Computed values

CuAlSiTe4 (space group I-4) by r2SCAN+rVV10 => computed VBM–CBM gap 1.11 eV